Computed values

Task: estimate the DFT-HSE06 result for an As substitutional on Ge (next to 3 Ge and 1 Sn) in ordered Sn0.6Ge0.4 [Cm] (1 in 12).
Answer: electronic DOS in a window of about ±0.4 eV centered on the Fermi energy 0.093 states/eV per atom

Q: What does HISS give for a 2D form of ordered Hf0.5Zr0.5SSe [P21/m] (4 layers)?
A: The computed direct band gap is 1.788 eV.

Task: estimate the r2SCAN+rVV10 result for a (110) slab of HfCoNiGa [F-43m] (6.3 Å film).
Answer: work function φ 4.33 eV

Q: What does DFT-r2SCAN give for a neutral Cr-on-Hf antisite in ordered Hf0.5Zr0.5Cr2 [F-43m] (24-atom cell, from the pure elements)?
A: The E_f is 1.46 eV.

Q: What does PET-OMat-S (machine-learned potential) give for a neutral K monovacancy (site 2 of 2) in ordered K2CuAs0.5Sb0.5 [Amm2] (32-atom cell, from the pure elements)?
A: The E_f is 0.91 eV.

Task: estimate the HISS result for the (001) surface of HfCrSi [Pnma] (11.7 Å film).
Answer: computed energy gap 0.00 eV

Q: What does revTPSS give for tin carbide (SnC) [P2/m]?
A: The electronic DOS in a window of about ±0.4 eV centered on the Fermi energy is 0.084 states/eV per atom.

Task: estimate the HSE12s result for ditungsten trinitride (W2N3) [P63/mmc].
Answer: electronic DOS in a window of about ±0.2 eV centered on the Fermi energy 0.287 states/eV per atom

Q: What does DFT-HSE06 give for LaY2Ga3N6 [C2]?
A: The mixing energy relative to LaGaN2 and YGaN2 in the P3121 structure is -3.087 meV per atom.

Task: estimate the DFT-PBEsol result for a (010) slab of Cd3Se2Te [Cc] (7.6 Å film).
Answer: E_vac − E_VBM 5.53 eV

Task: estimate the rVV10 result for a 2D form of Ca2MnI6 [P-31m] (1 layer).
Answer: computed energy gap 1.87 eV

Task: estimate the BLYP result for a Na substitutional on Hf (4-fold site) in Hf3Ge2 [P4/mbm] (1 in 18).
Answer: electronic DOS in a window of about ±0.4 eV centered on the Fermi energy 0.606 states/eV per atom

Task: estimate the DFT-r2SCAN result for a neutral Mg monovacancy (site 3 of 3) in Mg3MoO6 [R3] (70-atom cell).
Answer: net spin magnetic moment per cell 2 μ_B and maximum spin magnetic moment on a single atom 0.379 μ_B

Task: estimate the SevenNet-l3i5+D3(BJ) (machine-learned potential) result for Sr3Nb2O8 [R-3m].
Answer: single-crystal elastic constant C11 97.47 GPa, single-crystal elastic constant C12 44.52 GPa, single-crystal elastic constant C13 70.85 GPa, single-crystal elastic constant C33 206.4 GPa, single-crystal elastic constant C44 -10.55 GPa and frequency of the highest optical mode at Γ in the computed cell 865.6 cm^-1

Task: estimate the DFT-r2SCAN result for a (0001) slab of V3Ru2Fe2 [R-3m] (17.7 Å film) (remark: doubtful).
Answer: net magnetization 0.54 μB per atom

Task: estimate the DFT-PBEsol result for a (10-10) slab of TiNb2Zn6 [P6/mmm] (12.6 Å film).
Answer: surface formation energy 1.86 J/m2